formula & space group & method & Wulff shape elongation & ECS flatness & relative area of the most exposed facet family in the Wulff construction [%] & area-averaged γ of the equilibrium crystal shape (ECS) [J/m²] & E_form (5 nm NP) [eV/atom] & equilibrium crystal shape (ECS) sphericity Ψ \\
\hline
SrIr & #63 & r2SCAN+rVV10 & 1.46 & 1.491 & 40 & 1.00 & -0.032 & 0.86 \\